SiGe (Ama2), -2% uniaxial strain along [010] by GFN1-xTB (tight binding) => E_strained − E_unstrained 2.208 meV atom⁻¹, stress along the uniaxial loading direction (positive for tension) -1.495 GPa
NiRuGe2 (P2_1), -2.4% biaxial strain in the (010) plane by PET-OMat-S (machine-learned potential) => E_strained − E_unstrained 9.487 meV atom⁻¹, avg. in-plane stress (+ = tension) -4.567 GPa
Dy3Co8Sn4 (P63mc) by PBE => unit-cell parameter a 8.898 Å, c lattice constant 7.438 Å
Al8CaBa (Cmmm), on the lattice of BaSrAl8 by PBE => mean nearest-neighbour (NN) spacing 2.828 Å, average Ca-site bond length (16 nearest neighbors) 3.534 Å
Sb2Se2Te, sheet, +4.5% biaxial strain in its plane by PBEsol => E_strained − E_unstrained 28.47 meV atom⁻¹, avg. in-plane σ2D (tension > 0) 3.386 N/m
BiAgSbI (R3m) by PBE+D3(BJ) => bulk modulus K 36 GPa
AgAl (P63/mmc), on the lattice of CoAl by PBEsol (remark: doubtful) => mean magnitude of the group velocity on the Fermi surface 7.965 10⁵ m/s
Ga2InScO6 (Cm), +3% biaxial strain in the (001) plane by PBEsol => me* 0.29 m₀